crystal  space group  functional  product of λ and the phonons' mean square energy in r2SCAN, with any correction for spin-orbit coupling [meV²]  logarithmic mean energy of the phonons that couple in r2SCAN, with any correction for spin-orbit coupling [meV]
CaNi4In6  I-42m  r2SCAN  78  13.0